Computed values

| Compound | Space group | Theory | Result | expt. |
|---|---|---|---|---|
| Ti4RuRh | P4/mmm, #123 | PET-OMat-S (machine-learned potential) | lowest Γ-point phonon frequency excluding acoustic modes (imaginary reported as negative) 108.8 cm⁻¹ | - |
| Fe2PtCo2NiGa2 | P-4m2, #115 | SevenNet-l3i5 (machine-learned potential) | lowest Γ-point phonon frequency excluding acoustic modes (imaginary reported as negative) 77.77 cm⁻¹ | - |
| Na2Li4Ac2BiSb3 | Cm | PET-MAD-S 1.6 (machine-learned potential) | lowest Γ-point phonon frequency excluding acoustic modes (imaginary reported as negative) 54.09 cm⁻¹ | - |
| GaAl4N5 | I4/m | DFT-PBEsol | lowest Γ-point phonon frequency excluding acoustic modes (imaginary reported as negative) 236.2 cm⁻¹; mean clamped-ion dielectric constant 5.612; n_avg (long-wavelength limit, mean over directions) 2.369; linear birefringence (e-ray index minus o-ray index) 0.014 | - |
| YAgCuCd | F-43m, #216 | MACE-MPA-0 (machine-learned potential) | lowest Γ-point phonon frequency excluding acoustic modes (imaginary reported as negative) 74.35 cm⁻¹ | - |
| BaAl2Ti2O8 | P-3 | rigid-ion Morse (force field) | lowest Γ-point phonon frequency excluding acoustic modes (imaginary reported as negative) 95.73 cm⁻¹ | - |
| BaSrTi2O6 | Pmm2 | DFT-PBEsol | lowest Γ-point phonon frequency excluding acoustic modes (imaginary reported as negative) -70.08 cm⁻¹; mean clamped-ion dielectric constant 6.292; n_avg (long-wavelength limit, mean over directions) 2.508 | Ba0.5Sr0.5TiO3 (alloy, Pm-3m): electronic permittivity = 5.37 (298 K, square of refractive index, film deposited at 0% OMR, refractive index squared), refractive index = 2.45 (film, at 470 nm, 298 K) |
| Fe4IrCoSi2 | P-4m2, #115 | PET-OMat-S (machine-learned potential) | lowest Γ-point phonon frequency excluding acoustic modes (imaginary reported as negative) 124.3 cm⁻¹ | - |